DFT results

[transition-state theory with Eckart tunneling on PW6B95-D3(BJ)//ωB97X-D3(BJ)] gas-phase ligand exchange Cu(Me-amd) + BH3 → CuH + BH2N(C(CH3)(NCH3))(CH3), Me-amd: N,N'-dimethylacetamidinate (remark: not checked against measurements; in ωB97M-V at 300 °C it's limited by collisions, so only an upper bound; overstated, as the saddle lies below the reactants; the pair may be trapped as a complex): decadic logarithm of the reaction rate constant in cm³ per molecule per second at 100 °C in the high-pressure limit = -9.2, decadic logarithm of the reaction rate constant in cm³ per molecule per second at 200 °C in the high-pressure limit = -9.2, decadic logarithm of the reaction rate constant in cm³ per molecule per second at 300 °C in the high-pressure limit = -9.1, decadic logarithm of the reaction rate constant in cm³ per molecule per second at 400 °C in the high-pressure limit = -9.1
[transition-state theory with Eckart tunneling on PW6B95-D3(BJ)//ωB97X-D3(BJ)] the gas-phase abstraction Ir(EtCp)(chd) + OH → Ir(cyclo[CH2CHCHCHCHCH])(EtCp) + H2O, chd: 1,3-cyclohexadiene (remark: not checked against measurements; part of the path wasn't followed, so the barrier may be higher; overstated, as the saddle lies below the reactants): decadic logarithm of the reaction rate constant in cm³ per molecule per second at 100 °C in the high-pressure limit = -9.5, decadic logarithm of the reaction rate constant in cm³ per molecule per second at 200 °C in the high-pressure limit = -9.9, decadic logarithm of the reaction rate constant in cm³ per molecule per second at 300 °C in the high-pressure limit = -10.4, decadic logarithm of the reaction rate constant in cm³ per molecule per second at 400 °C in the high-pressure limit = -10.7
[transition-state theory with Eckart tunneling on ωB97M-V//ωB97X-D3(BJ)] gas-phase reaction HF + SiH(OSiH3)3 → H2 + SiF(OSiH3)3, second reactant: a molecular model of a hydride; surface modeled: silica (remark: not checked against measurements): decadic logarithm of the reaction rate constant in cm³ per molecule per second at 100 °C in the high-pressure limit = -28.9, decadic logarithm of the reaction rate constant in cm³ per molecule per second at 200 °C in the high-pressure limit = -25.6, decadic logarithm of the reaction rate constant in cm³ per molecule per second at 300 °C in the high-pressure limit = -23.3, decadic logarithm of the reaction rate constant in cm³ per molecule per second at 400 °C in the high-pressure limit = -21.7
[transition-state theory with Eckart tunneling on CCSD(T)//ωB97X-D3(BJ)] Pt(CH3)2 + N2O → PtO(CH3)2 + N2 (O transfer, gas phase) (remark: the same calculation in ωB97M-V missed its lab check on rates; its basis overbinds saddles with such heavy atoms, so the barrier is probably too low): decadic logarithm of the reaction rate constant in cm³ per molecule per second at 100 °C in the high-pressure limit = -25.2, decadic logarithm of the reaction rate constant in cm³ per molecule per second at 200 °C in the high-pressure limit = -22.5, decadic logarithm of the reaction rate constant in cm³ per molecule per second at 300 °C in the high-pressure limit = -20.8, decadic logarithm of the reaction rate constant in cm³ per molecule per second at 400 °C in the high-pressure limit = -19.5
[transition-state theory with Eckart tunneling on PW6B95-D3(BJ)//ωB97X-D3(BJ)] gas-phase silylation RuCp2 + SiH4 → Ru(SiH3)Cp + CpH (remark: not checked against measurements; in ωB97M-V at 300 °C it's limited by the products' separation, so only an upper bound): decadic logarithm of the reaction rate constant in cm³ per molecule per second at 100 °C in the high-pressure limit = -51.9, decadic logarithm of the reaction rate constant in cm³ per molecule per second at 200 °C in the high-pressure limit = -42.0, decadic logarithm of the reaction rate constant in cm³ per molecule per second at 300 °C in the high-pressure limit = -35.6, decadic logarithm of the reaction rate constant in cm³ per molecule per second at 400 °C in the high-pressure limit = -31.1
[transition-state theory with Eckart tunneling on ωB97M-V//ωB97X-D3(BJ)] gas-phase reaction Si(CH3)3(N(CH3)2) + SiH(NH2)3 → SiH(CH3)3 + Si(NH2)3(N(CH3)2), second reactant: a molecular model of a hydride on nitride; surface modeled: silicon nitride (remark: not checked against measurements): decadic logarithm of the reaction rate constant in cm³ per molecule per second at 100 °C in the high-pressure limit = -31.4, decadic logarithm of the reaction rate constant in cm³ per molecule per second at 200 °C in the high-pressure limit = -28.4, decadic logarithm of the reaction rate constant in cm³ per molecule per second at 300 °C in the high-pressure limit = -26.4, decadic logarithm of the reaction rate constant in cm³ per molecule per second at 400 °C in the high-pressure limit = -24.9
[transition-state theory with Eckart tunneling on CCSD(T)//ωB97X-D3(BJ)] gas-phase formation of Hf(SiH3)Cl3 and HCl from HfCl4 and SiH4 by silylation (remark: not checked against measurements; its basis overbinds saddles with such heavy atoms, so the barrier is probably too low): decadic logarithm of the reaction rate constant in cm³ per molecule per second at 100 °C in the high-pressure limit = -41.4, decadic logarithm of the reaction rate constant in cm³ per molecule per second at 200 °C in the high-pressure limit = -35.2, decadic logarithm of the reaction rate constant in cm³ per molecule per second at 300 °C in the high-pressure limit = -31.1, decadic logarithm of the reaction rate constant in cm³ per molecule per second at 400 °C in the high-pressure limit = -28.2
[transition-state theory with Eckart tunneling on PBE0-D3(BJ)//ωB97X-D3(BJ)] formation of Mo(NH2O)(OH)I2 from MoO2I2 and NH3 via gas-phase addition (remark: not checked against measurements; part of the path wasn't followed, so the barrier may be higher; needs a change of spin, so may be far slower; may be far slower at low pressure): decadic logarithm of the infinite-pressure rate coefficient in cm³ s⁻¹ molecule⁻¹ for the triplet route at 100 °C = -51.1, decadic logarithm of the infinite-pressure rate coefficient in cm³ s⁻¹ molecule⁻¹ for the triplet route at 200 °C = -43.2, decadic logarithm of the infinite-pressure rate coefficient in cm³ s⁻¹ molecule⁻¹ for the triplet route at 300 °C = -38.0, decadic logarithm of the infinite-pressure rate coefficient in cm³ s⁻¹ molecule⁻¹ for the triplet route at 400 °C = -34.3
[transition-state theory with Eckart tunneling on ωB97M-V//ωB97X-D3(BJ)] gas-phase reaction MoOF4 + B(OH)(OSiH3)2 → MoO(OB(OSiH3)2)F3 + HF, second reactant: a molecular model of boron's hydroxyl; surface modeled: silica (remark: not checked against measurements): decadic logarithm of the reaction rate constant in cm³ per molecule per second at 100 °C in the high-pressure limit = -18.8, decadic logarithm of the reaction rate constant in cm³ per molecule per second at 200 °C in the high-pressure limit = -18.0, decadic logarithm of the reaction rate constant in cm³ per molecule per second at 300 °C in the high-pressure limit = -17.5, decadic logarithm of the reaction rate constant in cm³ per molecule per second at 400 °C in the high-pressure limit = -17.1
[transition-state theory with Eckart tunneling on PW6B95-D3(BJ)//ωB97X-D3(BJ)] gas-phase reaction Ru(cyclo[CHCHCHCHN])(EtCp) + C6H5OH → Ru(OC6H5)(EtCp) + cyclo[CHCHCHCHNH], second reactant: a molecular model of a phenolic hydroxyl; surface modeled: an oxidised carbon mask, or a resist (remark: not checked against measurements): decadic logarithm of the reaction rate constant in cm³ per molecule per second at 100 °C in the high-pressure limit = -29.2, decadic logarithm of the reaction rate constant in cm³ per molecule per second at 200 °C in the high-pressure limit = -26.3, decadic logarithm of the reaction rate constant in cm³ per molecule per second at 300 °C in the high-pressure limit = -24.5, decadic logarithm of the reaction rate constant in cm³ per molecule per second at 400 °C in the high-pressure limit = -23.2
[transition-state theory with Eckart tunneling on r2SCAN-D4//ωB97X-D3(BJ)] exchange reaction Ir(acac)(CO)2 (g) + SiH2Cl2 (g) → IrH(CO)2 (g) + SiHCl2OC(CH3)(CHC(CH3)(O)) (g), acac: acetylacetonate (remark: not checked against measurements): decadic logarithm of the reaction rate constant in cm³ per molecule per second at 100 °C in the high-pressure limit = -28.1, decadic logarithm of the reaction rate constant in cm³ per molecule per second at 200 °C in the high-pressure limit = -25.3, decadic logarithm of the reaction rate constant in cm³ per molecule per second at 300 °C in the high-pressure limit = -23.5, decadic logarithm of the reaction rate constant in cm³ per molecule per second at 400 °C in the high-pressure limit = -22.3
[transition-state theory with Eckart tunneling on CCSD(T)//ωB97X-D3(BJ)] formation of Mo(BCl2O)ClF4 from MoOF4 and BCl3 via gas-phase addition (remark: not checked against measurements; may be far slower at low pressure; its basis overbinds saddles with such heavy atoms, so the barrier is probably too low): decadic logarithm of the reaction rate constant in cm³ per molecule per second at 100 °C in the high-pressure limit = -24.4, decadic logarithm of the reaction rate constant in cm³ per molecule per second at 200 °C in the high-pressure limit = -22.3, decadic logarithm of the reaction rate constant in cm³ per molecule per second at 300 °C in the high-pressure limit = -21.0, decadic logarithm of the reaction rate constant in cm³ per molecule per second at 400 °C in the high-pressure limit = -20.0
[transition-state theory with Eckart tunneling on ωB97M-V//ωB97X-D3(BJ)] the gas-phase abstraction CuCl + SiH3 → Cu + SiH3Cl (remark: not checked against measurements; in ωB97M-V at 300 °C it's limited by collisions, so only an upper bound; overstated, as the saddle lies below the reactants): decadic logarithm of the reaction rate constant in cm³ per molecule per second at 100 °C in the high-pressure limit = -9.3, decadic logarithm of the reaction rate constant in cm³ per molecule per second at 200 °C in the high-pressure limit = -9.3, decadic logarithm of the reaction rate constant in cm³ per molecule per second at 300 °C in the high-pressure limit = -9.3, decadic logarithm of the reaction rate constant in cm³ per molecule per second at 400 °C in the high-pressure limit = -9.2
[transition-state theory with Eckart tunneling on r2SCAN-D4//ωB97X-D3(BJ)] gas-phase abstraction pathway from MoO2Br2 + SiCl3 to MoO2Br + SiBrCl3 (remark: not checked against measurements; overstated, as the saddle lies below the reactants): decadic logarithm of the reaction rate constant in cm³ per molecule per second at 100 °C in the high-pressure limit = -15.4, decadic logarithm of the reaction rate constant in cm³ per molecule per second at 200 °C in the high-pressure limit = -15.3, decadic logarithm of the reaction rate constant in cm³ per molecule per second at 300 °C in the high-pressure limit = -15.3, decadic logarithm of the reaction rate constant in cm³ per molecule per second at 400 °C in the high-pressure limit = -15.3
[transition-state theory with Eckart tunneling on r2SCAN-D4//ωB97X-D3(BJ)] MoF6 + SiCl4 → MoClF5 + SiCl3F (gas-phase ligand exchange) (remark: not checked against measurements): decadic logarithm of the reaction rate constant in cm³ per molecule per second at 100 °C in the high-pressure limit = -31.0, decadic logarithm of the reaction rate constant in cm³ per molecule per second at 200 °C in the high-pressure limit = -27.6, decadic logarithm of the reaction rate constant in cm³ per molecule per second at 300 °C in the high-pressure limit = -25.3, decadic logarithm of the reaction rate constant in cm³ per molecule per second at 400 °C in the high-pressure limit = -23.7
[transition-state theory with Eckart tunneling on PW6B95-D3(BJ)//ωB97X-D3(BJ)] In(CH3)3 + SiCl4 → In(CH3)2Cl + SiCl3CH3 (gas-phase ligand exchange) (remark: not checked against measurements): decadic logarithm of the reaction rate constant in cm³ per molecule per second at 100 °C in the high-pressure limit = -28.6, decadic logarithm of the reaction rate constant in cm³ per molecule per second at 200 °C in the high-pressure limit = -25.8, decadic logarithm of the reaction rate constant in cm³ per molecule per second at 300 °C in the high-pressure limit = -24.0, decadic logarithm of the reaction rate constant in cm³ per molecule per second at 400 °C in the high-pressure limit = -22.7